First-principles data

compound & symmetry & functional & result \\
\hline
rhombohedral CsPbF$_3$ & - & PBE0 & heat of formation -2.58 eV per atom \\
HB$_3$O$_5$ & Cmc2$_1$ & DFT-PBE & density ρ 2.89 g/cm^3; energy relative to the most stable decomposition products 99 meV atom⁻¹; atomization energy per atom 6.13 eV per atom \\
Pb$_2$BiO$_2$(PO$_4$) & Cmc2$_1$ & hybrid DFT (HSE06) & calculated minimum direct energy gap 4.10 eV \\
SbBr$_5$ & P6$_3$/mmc & hybrid DFT (HSE06) & calculated E$_{gap}$ 1.09 eV \\